We ran r2SCAN meta-GGA on orthorhombic B₂MnTa₂ (No. 71) and found that its EFG tensor eigenvalue Vzz for Ta is 1.54 ×10²¹ V/m², its tantalum electric field gradient (EFG) asymmetry parameter is 0.24, its absolute value of the nuclear quadrupole coupling constant of tantalum is 118 MHz, its position of the highest-frequency peak in the tantalum NQR spectrum is 25.2 MHz, its EFG tensor eigenvalue Vzz for Mn is -3.09 ×10²¹ V/m² and its manganese electric field gradient (EFG) asymmetry parameter is 0.38.
When monoclinic CuGeO₃ (No. 14) is calculated with r2SCAN meta-GGA, the EFG tensor eigenvalue Vzz for Ge is 3.48 ×10²¹ V/m², the germanium electric field gradient (EFG) asymmetry parameter is 0.26, the absolute value of the nuclear quadrupole coupling constant of germanium is 16.5 MHz and the position of the highest-frequency peak in the germanium NQR spectrum is 2.73 MHz.
We ran r2SCAN meta-GGA on monoclinic AlAu₃In (No. 11) and found that its EFG tensor eigenvalue Vzz for In is -11.8 ×10²¹ V/m², its indium electric field gradient (EFG) asymmetry parameter is 0.81, its absolute value of the nuclear quadrupole coupling constant of indium is 221 MHz, its position of the highest-frequency peak in the indium NQR spectrum is 34.7 MHz, its EFG tensor eigenvalue Vzz for Al is -0.98 ×10²¹ V/m² and its aluminum electric field gradient (EFG) asymmetry parameter is 0.58.
We ran r2SCAN meta-GGA on orthorhombic CuV₅ (No. 65) and found that its EFG tensor eigenvalue Vzz for Cu is 2.10 ×10²¹ V/m², its copper electric field gradient (EFG) asymmetry parameter is 0.66, its absolute value of the nuclear quadrupole coupling constant of copper is 11.2 MHz and its position of the highest-frequency peak in the copper NQR spectrum is 5.98 MHz.
When triclinic C₃₂H₂₀B₂F₂₀P₂ (No. 2) is calculated with r2SCAN+rVV10, the EFG tensor eigenvalue Vzz for B is 0.82 ×10²¹ V/m², the boron electric field gradient (EFG) asymmetry parameter is 0.79, the absolute value of the nuclear quadrupole coupling constant of boron is 0.805 MHz, the position of the highest-frequency peak in the boron NQR spectrum is 0.443 MHz, the EFG tensor eigenvalue Vzz for P is -3.34 ×10²¹ V/m² and the phosphorus electric field gradient (EFG) asymmetry parameter is 0.93.
When orthorhombic CaCuLaRh (No. 38) is calculated with r2SCAN meta-GGA, the EFG tensor eigenvalue Vzz for Ca is -1.11 ×10²¹ V/m², the calcium electric field gradient (EFG) asymmetry parameter is 0.22, the absolute value of the nuclear quadrupole coupling constant of calcium is 1.10 MHz, the position of the highest-frequency peak in the calcium NQR spectrum is 0.234 MHz, the EFG tensor eigenvalue Vzz for La is -3.28 ×10²¹ V/m² and the lanthanum electric field gradient (EFG) asymmetry parameter is 0.06.
We ran r2SCAN+U on monoclinic FrGdMo₂O₈ (No. 13) and found that its EFG tensor eigenvalue Vzz for Mo is -7.49 ×10²¹ V/m², its molybdenum electric field gradient (EFG) asymmetry parameter is 0.42, its absolute value of the nuclear quadrupole coupling constant of molybdenum is 3.99 MHz and its position of the highest-frequency peak in the molybdenum NQR spectrum is 1.16 MHz.
We ran r2SCAN meta-GGA on hexagonal FeLa₃S₇Si (No. 173) and found that its EFG tensor eigenvalue Vzz for La is -10.1 ×10²¹ V/m², its lanthanum electric field gradient (EFG) asymmetry parameter is 0.88, its absolute value of the nuclear quadrupole coupling constant of lanthanum is 50.3 MHz, its position of the highest-frequency peak in the lanthanum NQR spectrum is 9.88 MHz, its EFG tensor eigenvalue Vzz for Fe is 7.07 ×10²¹ V/m² and its iron electric field gradient (EFG) asymmetry parameter is 0.00.